tetragonal Ti2FeCoRh2Al2 (P-4m2); DFT-r2SCAN; plasma energy 2.18 eV; r.m.s. Fermi speed 3.76 ×10⁵ m/s; λ × ρ_0 39.8 ×10⁻¹⁶ Ω m²; ħω_p,min 2.16 eV; highest plasma frequency ω_p in any direction 2.22 eV; product of bulk resistivity and mean free path (ρ_0λ) along the optimal axis 39.3 ×10⁻¹⁶ Ω m²
tetragonal HfCoPt2 (I4/mmm); DFT-r2SCAN; ε_2 at 0.5 eV excluding the intraband (Drude) term 5.9; ε_2 at 0.75 eV excluding the intraband (Drude) term 12; ε_2 at 1 eV excluding the intraband (Drude) term 16; ε_2 at 1.25 eV excluding the intraband (Drude) term 19; ε_2 at 1.5 eV excluding the intraband (Drude) term 26; ε_2 at 2 eV excluding the intraband (Drude) term 21
cubic Sc3AuC (Pm-3m); DFT-r2SCAN; plasma energy 3.06 eV; r.m.s. Fermi speed 3.42 ×10⁵ m/s; λ × ρ_0 19.5 ×10⁻¹⁶ Ω m²; charge-current spin polarization P_j -22 %
Ba3ErRu2O9 (P63/mmc); DFT-r2SCAN; 5p orbital population per Ba atom (occupied states) 5.9; occupied Ba 5p band center relative to the valence band maximum -12.08 eV; 5d orbital population per Er atom (occupied states) 1.3; occupied Er 5d band center relative to the valence band maximum -3.87 eV; 4d orbital population per Ru atom (occupied states) 5.7; occupied Ru 4d band center relative to the valence band maximum -4.39 eV
In2Se5 (C2/c); r2SCAN+rVV10 shifted to the HSE06 gap; refractive index at 589 nm nearly normal to the bc plane 3.12; real part of the refractive index for E ∥ b at 589 nm 3.25; refractive index (589 nm, 8° from c) 3.35
tetragonal Ba8Ag5Au (I-4); DFT-r2SCAN; calculated band gap including spin-orbit coupling 0.00 eV
CaAg6F12 (P1); DFT-r2SCAN; bulk/shear modulus ratio 3.85; speed of longitudinal sound waves 3.43 km/s; transverse elastic wave velocity v_t 1.51 km/s; average sound velocity 1.70 km/s; Debye temp. 205 K; κ_ph,min 0.59 W/m-K
AgB2PO6 (C2/c); DFT-HSE06; calculated VBM–CBM gap 3.8 eV
LaY9Si8 (P21); DFT-r2SCAN; magnetization 0.081 T; spin polarization at E_F 30 %
orthorhombic Ba2Zr2O5 (Imma); DFT-r2SCAN; stiffness matrix element C44 77.2 GPa; stiffness matrix element C55 68.8 GPa; stiffness matrix element C66 79.4 GPa
orthorhombic Ca3Pd3Cu (Cmcm); DFT-r2SCAN; 4d orbital population per Pd atom (occupied states) 9.6; occupied Pd 4d band center relative to the Fermi level -2.93 eV; 3d orbital population per Cu atom (occupied states) 9.8; occupied Cu 3d band center relative to the Fermi level -2.46 eV
orthorhombic Nb12SnSb3 (Pmmm); DFT-r2SCAN; L* 80; CIELAB a* -1; CIELAB b* 1; C* (CIELAB color) 2
tetragonal Zr3Ni2Ru (P4/mmm); DFT-r2SCAN; calculated VBM–CBM gap 0.0 eV
Cs2LiTlBr6 (Fm-3m); r2SCAN+rVV10; maximum bromine nuclear quadrupole resonance (NQR) frequency 116 MHz
monoclinic ordered Cs0.4Li0.6Br (C2/m); r2SCAN+rVV10; stiffness matrix element C46 0.0 GPa
Ca2AgSi3 (Fddd); DFT-r2SCAN; calculated VBM–CBM gap 0.0 eV